First-principles data

We ran r2SCAN meta-GGA on abrupt SiO₂/Si(001) interface containing interstitial lithium (1.69×10¹⁴/cm²) (remark: energies inside the insulator are largely the cost of charging the slab; a lone dopant may differ; an idealized interface; this method failed its lab check) and found that its energy relative to the main interface site (as an interstitial, in the interior of Si) is 0.90 eV, its energy relative to the main interface site (as an interstitial, in the interface) is 0.00 eV and its energy relative to the main interface site (as an interstitial, in the interior of SiO2) is 1.28 eV.
We ran r2SCAN meta-GGA on Pt substituting for Ti at the TiC(111)/4H-SiC(0001̄) interface (3.05×10¹⁴/cm²) (remark: a lone dopant may differ; an idealized interface; this method failed its lab check on Si and Ge) and found that its energy relative to the main interface site (in place of Si, in the second atomic layer of 4H-SiC) is 0.07 eV, its energy relative to the main interface site (in place of Ti, in the first atomic layer of TiC) is 0.00 eV, its energy relative to the main interface site (in place of Ti, in the third atomic layer of TiC) is 0.85 eV and its energy relative to the main interface site (in place of Ti, in the interior of TiC) is 0.65 eV.